Calculated properties

We ran PBEsol on the Mn-Pt-Al compound Mn2PtAl3 (Pmmm) (spin spiral, turn angle 90°) and found that its average DOS within approximately ±0.4 eV of the Fermi level is 0.583 states/eV per atom, its maximum site-projected spin moment is 1.744 μB and its energy relative to the solution from a ferromagnetic initial guess is -18.95 meV per Mn atom.

When neon (P63/mmc) is calculated with rVV10 (remark: doubtful: two programs disagree under rVV10), the directionally averaged hole effective mass (harmonic mean) is 6.059 mₑ.

We ran PBEsol on the scandium manganese copper carbide Sc2MnCuC (P4/mmm) (remark: not the ground state) and found that its Hill Young's modulus EH is 172.0 GPa, its C11 is 267.8 GPa, its C12 is 26.36 GPa, its C13 is 43.88 GPa, its C33 is 242.3 GPa and its C44 is 50.90 GPa.

We ran rVV10 on CS2 (P63/mmc) (at 1.5 GPa) and found that its average DOS within approximately ±0.2 eV of the Fermi level is 0.701 states/eV per atom and its enthalpy with the Pnma phase taken as zero is 1415 meV atom⁻¹.

We ran r²SCAN+D3(BJ) on carbon dioxide (P42/mnm) (remark: doubtful) and found that its directionally averaged hole effective mass (harmonic mean) is 3.453 mₑ.

We ran PBEsol+DMFT on NiTe2O6F2 (P-3) (at the lattice parameters of PtTe2O6F2) and found that its calculated band gap is 1.59 eV.

We ran r²SCAN0 on In3Ga4P6As (R3m) and found that its calculated band gap is 2.42 eV.

We ran PET-OMat-S (machine-learned potential) on the Au-Pd compound AuPd4 (Immm) and found that its average volume per atom is 15.8 Å³ per atom.

When black orthorhombic cesium lead iodide (under biaxial strain of -0.75% in the (001) plane) is calculated with r²SCAN, the strain energy is 0.424 meV atom⁻¹ and the average of the two in-plane principal stresses (tension taken as positive) is -0.179 GPa.

When the Ni-Co compound Ni3Co7 (C2/m) (at the lattice parameters of Ni3Cu7) is calculated with PBEsol, the net magnetic moment μ is 1.37 Bohr magnetons per atom.

When the ruthenium silicide Ru8Si (I4/mmm) is calculated with MACE-MPA-0 (machine-learned potential), the G_VRH is 130.8 GPa, the Hill Young's modulus EH is 337.6 GPa, the C11 is 424.9 GPa, the C12 is 175.4 GPa, the C13 is 196.0 GPa and the C33 is 442.4 GPa.

When Cd2HgMg2S4Se (Imm2) is calculated with PBEsol, the average volume per atom is 19.7 Å³ per atom.

We ran PBEsol on the lithium cadmium indium selenide LiCd2InSe4 (I-42m) (under biaxial strain of -3% in the (001) plane) and found that its average volume per atom is 26.5 Å³ per atom.

We ran PET-OMat-S (machine-learned potential) on K2SCl4Br2 (I4/mmm) and found that its average volume per atom is 29.3 Å³ per atom.

When the Mg-Zr compound MgZr8 (P6/mmm) is calculated with HSE06 (remark: doubtful: it includes the strain energy of another functional's geometry), the E_f is 0.04 eV per atom.

We ran PBEsol on the Mg-Ni-Ga compound Mg6NiGa2 (P-62m) and found that its G_VRH is 28.63 GPa, its Hill Young's modulus EH is 72.64 GPa, its C11 is 102.0 GPa, its C12 is 35.91 GPa, its C13 is 35.81 GPa and its C33 is 63.63 GPa.

When BaPbCoGe2 (I4mm) is calculated with PBEsol, the E_f is -0.31 eV per atom.

When the lanthanum rhodium palladium germanide La2Rh2PdGe3 (Amm2) (at the lattice parameters of La2Rh2PdSi3) is calculated with r²SCAN, the calculated band gap is 0.00 eV.

We ran HSE06+D3(BJ) on C2N2Te3 (Pnma) and found that its calculated band gap is 2.30 eV.

When Mn7CuO8 (P4/mmm) (on the lattice of Mg7CuO8) is calculated with HSE06, the net magnetic moment μ is 2.14 Bohr magnetons per atom.

When Sn5C4O (Immm) (under biaxial strain of +3% in the (001) plane) is calculated with r²SCAN+SOC, the calculated band gap is 0.00 eV.

When the yttrium iron silicide YFeSi (Pnma) is calculated with HSE06, the calculated band gap is 0.00 eV.

When the magnesium tantalum vanadium oxide MgTaVO6 (Cm) is calculated with PBEsol, the directionally averaged hole effective mass (harmonic mean) is 2.114 mₑ.

When the niobium molybdenum silicide Nb4MoSi3 (I4/mcm) is calculated with SevenNet-l3i5 (machine-learned potential), the E_f is -0.61 eV per atom.

When the hafnium iron lead oxide HfFePb2O6 (Fm-3m) is calculated with SevenNet-0 (machine-learned potential), the C11 is 107.0 GPa, the C12 is 114.8 GPa and the C44 is 54.02 GPa.

We ran PET-OMat-S (machine-learned potential) on the palladium lead phosphide Pd7PbP2 (I4/mmm) (under biaxial strain of +1.2% in the (001) plane) and found that its strain energy is 3.017 meV atom⁻¹ and its average of the two in-plane principal stresses (tension taken as positive) is 2.460 GPa.

We ran AM05 on the scandium potassium tin sulfide ScKSnS4 (Imma) (remark: doubtful: the gap is so narrow that the bands may be inverted) and found that its directionally averaged hole effective mass (harmonic mean) is 1.433 mₑ.

We ran SevenNet-0 (machine-learned potential) on the Zn-Cu compound ZnCu7 (Fm-3m) and found that its average volume per atom is 12.1 Å³ per atom.

We ran PBEsol on CGeSi3 (C2/m) (at 16 GPa) and found that its maximum first-shell bond length around germanium is 1.969 Å and its change in cell volume is -14.41 %.

When Ir3Pt2Al5 (P4/mmm) (+1% biaxial strain in the (001) plane) is calculated with r²SCAN, the average DOS within approximately ±0.2 eV of the Fermi level is 0.247 states/eV per atom and the average of the two in-plane principal stresses (tension taken as positive) is 1.741 GPa.

We ran PET-OMat-S (machine-learned potential) on the strontium titanium hafnium oxide SrTi2HfO6 (P-6m2) and found that its lowest optical phonon frequency at Γ (imaginary shown as negative) is -403.6 1/cm.

When rutile titanium dioxide is calculated with r²SCAN, the C33 is 514.5 GPa, the C44 is 127.5 GPa and the isotropic Poisson ratio (VRH) is 0.283. Experiment gives TiO2 (P42/mnm) a C33 of 484 GPa (rutile, single crystal, 293 K), a C44 of 125 GPa (rutile, single crystal, 293 K) and a Poisson's ratio of 0.28 (296 K, purity 99.6%, sample density 4.01 g/cm3).